formula, symmetry, functional, E_f [eV atom⁻¹]
Rb2HfCl2I4, C2/m, r2SCAN+SOC, -1.77